compound & space group & system & observed & method & remark & result \\
\hline
PtF4 & Fdd2 & electrons & - & HSE06+SOC & The electrons are so heavy that they may hop rather than move in bands, which the calculation assumes & 300 K Seebeck coefficient when doped to 1e+18 carriers per cubic centimeter -789 μV/K; 300 K Seebeck coefficient when doped to 1e+19 carriers per cubic centimeter -591 μV/K; 300 K Seebeck coefficient when doped to 1e+20 carriers per cubic centimeter -393 μV/K; 300 K Seebeck coefficient when doped to 1e+21 carriers per cubic centimeter -197 μV/K \\
SrCaAg2As2 & P-3m1 & at 300 K & - & r2SCAN meta-GGA & - & cubic anharmonic force as a percentage of the harmonic force at classical thermal displacements 22; percentage of the inverse lifetime of heat-carrying phonons due to four-phonon collisions 16; coherence contribution to lattice thermal conductivity in percent 8 \\
Ca4SbAsO & I4mm & at 300 K & - & r2SCAN meta-GGA & - & phonon frequency below which 50% of the heat is carried 57 cm-1; phonon frequency below which 90% of the heat is carried 204 cm-1 \\
Ti₂FeBa₄O₁₀ & Cmce & at a temperature of 600 K & - & r²SCAN+U & - & cubic anharmonic force as a percentage of the harmonic force at classical thermal displacements 21; percentage of the inverse lifetime of heat-carrying phonons due to four-phonon collisions 19; coherence contribution to lattice thermal conductivity in percent 48 \\
Al₂EuSe₄ & Cccm & - & Al2EuSe4 (orthorhombic): density 4.75 g/cm³ (X-ray density) & r²SCAN+rVV10 & - & E_hull 0.0 meV/atom; crystal binding energy relative to isolated atoms 4.39 eV/atom; D_calc 4.78 g cm⁻³ \\
InAsO4 & Pnma & at 600 K & - & r2SCAN meta-GGA & - & median heat-carrier MFP 17 nm; median group velocity of heat-carrying phonons 2.6 km s⁻¹; τ_median of heat-conducting phonons 6.1 ps \\
NbS₈P₂ & Cmce & - & - & r²SCAN+SOC & The undoped crystal's own electrons and holes change the coefficient by 10 μV/K or more up to 10¹⁸ per cm³ at 900 K, and the second set's often at heavier doping and lower temperature too. Those values hang on the gap, and on giving electrons and holes the same relaxation time. r2SCAN usually makes a gap too narrow. HSE06 gives these bands a gap of 2.25 eV; The holes are so heavy that they may hop rather than move in bands, which the calculation assumes & number density of carriers of each sign without doping at 900 K 5.5e+16 per cm³ \\
ordered In₀.₂₅Ga₀.₇₅N & Cm & conduction electrons & - & r²SCAN+SOC & - & 300 K Seebeck coefficient when doped to 1e+18 carriers per cubic centimeter -246 μV/K; 300 K Seebeck coefficient when doped to 1e+19 carriers per cubic centimeter -90 μV/K; 300 K Seebeck coefficient when doped to 1e+20 carriers per cubic centimeter -24 μV/K \\
MoSr₂O₅ & P1 & conduction electrons & - & r²SCAN+SOC & - & 600 K Seebeck coefficient when doped to 1e+18 carriers per cubic centimeter -783 μV/K; 600 K Seebeck coefficient when doped to 1e+19 carriers per cubic centimeter -585 μV/K; 600 K Seebeck coefficient when doped to 1e+20 carriers per cubic centimeter -387 μV/K; 600 K Seebeck coefficient when doped to 1e+21 carriers per cubic centimeter -192 μV/K \\
CrPrGe₃ & P6₃/mmc & - & - & r2SCAN meta-GGA & - & rms atomic displacement of praseodymium per Cartesian direction at 298 K 0.092 Å; rms atomic displacement of chromium per Cartesian direction at 298 K 0.081 Å; rms atomic displacement of germanium per Cartesian direction at 298 K 0.084 Å \\
HgCd2Te3 & Cc & - & - & r²SCAN+rVV10 & without LO-TO splitting & top zone-centre optical mode 155 cm-1 \\
Zn₂Na₂O₃ & P4₃2₁2 & - & - & r2SCAN meta-GGA & - & avg. on-site spring constant k of Na 61 N/m; avg. on-site spring constant k of Zn 181 N/m; avg. on-site spring constant k of O 162 N/m \\